Simulation summary

Within r²SCAN, monoclinic ZrHf2N in C2/m, No. 12 is found to have a density of electronic states g(E) within roughly 0.4 eV on either side of the Fermi level of 0.615 states/eV per atom.

Within r²SCAN, the (0 1 0) surface plane of orthorhombic Rh2SrB2 in Fddd, No. 70 (4.7 Å thick film) is found to have a γ_surf of 1.5 J m-2.

An yttrium substitutional on niobium (YNb) in zeta-Nb2O5 (1 in every 8 substituted) was studied in DD-r²SCANH (remark: doubtful), where its theoretical largest gap near EF equals 1.756 eV. In experiments on undoped Nb2O5 (amorphous), the band gap is 3.4 eV.

The (10-10) surface of Sc3RhPd2Ga3 in P-62m (12.6 Å film) was studied in GGA-PBEsol, where its γ_surf equals 1.8 J m-2.

cubic Al4YSr in F-43m, No. 216 was studied in GGA-PBEsol, where its density of electronic states g(E) within roughly 0.4 eV on either side of the Fermi level equals 0.532 states/eV per atom.

Within r²SCAN, the (11-20) surface plane of rhombohedral Sn2Pb3Se4Te in R3m, No. 160 (8.6 Å thick film) is found to have an E_vac − E_VBM of 4.6 eV.

Within r²SCAN, the (1 0 0) surface plane of monoclinic CuMn4O8 in C2/m, No. 12 (11.3 Å thick film) is found to have a work function of 4.3 eV.

Within LDA, cubic Cu3MnN in Pm-3m, No. 221 is found to have a net spin moment of 0.8 μ_B/atom.

orthorhombic In2NiY in Cmcm, No. 63 was studied in optB86b-vdW, where its density of electronic states g(E) within roughly 0.4 eV on either side of the Fermi level equals 0.496 states/eV per atom.

Within PET-OMat-S (machine-learned potential), a neutral In vacancy in AgHg2InSe4 in I-42m (32-atom cell, from the pure elements) is found to have a formation energy E_f of 3.4 eV.

The (1 1 0) surface plane of cubic K2GeF6 (11.6 Å thick film) was studied in GAM (remark: doubtful: it includes the strain energy of another functional's geometry), where its γ_surf equals 0.2 J m-2.

The (1 1 0) surface plane of orthorhombic RuTa in Cmmm, No. 65 (9.0 Å thick film) was studied in r²SCAN, where its average distance from each atom to its closest neighbor equals 2.639 Å, its film thickness measured between the outermost atomic centers equals 6.819 Å and its minimum interatomic distance equals 2.535 Å.